[r2SCAN meta-GGA] Ti₃AsSe₃(0001) surface (P6₃/m), 5.3 Å film: work function φ = 4.6 eV
[DFT-LDA] beta-FeB(001) surface (Pnma), 7.9 Å film: work function φ = 4.9 eV; vs experiment: FeB (Pnma): work function 3.6 eV
[r2SCAN meta-GGA] Mg₂YPd₄Al(112̄0) surface (R3̄m), 9.0 Å film: work function φ = 3.9 eV
[SG4] MoCu₄(110) surface (I4/mmm), 3.6 Å film: work function φ = 4.5 eV
[vdW-DF-cx] TiPt₅, film, in (100) orientation,, about 10 Å thick, with Ir for the outermost Pt: work function φ = 4.8 eV
[optB88-vdW] Au2In, (101) film, about 9 Å thick, with Bi for the outermost In: work function φ = 4.1 eV
[BEEF-vdW] Ti2Mo3 (R-3m), (11-20) surface, 6.6 Å film: work function φ = 4.7 eV
[DFT-LDA] LaScGa₂(110) surface (Fm3̄m), 5.0 Å film: work function φ = 3.2 eV
[r2SCAN meta-GGA] YZn4Ga2 (Cmmm), (100) surface, 10.1 Å film: work function φ = 4.3 eV
[HSE06 hybrid DFT] Zr2Zn3 (P4/mbm), (100) surface, 6.5 Å film: work function φ = 3.2 eV
[GGA-PBEsol] Ti₂TaNb₃(100) surface (P1̄), 10.4 Å film: work function φ = 4.1 eV
[r2SCAN meta-GGA] BaSrPtZn(112̄0) surface (R3m), 4.4 Å film: work function φ = 2.5 eV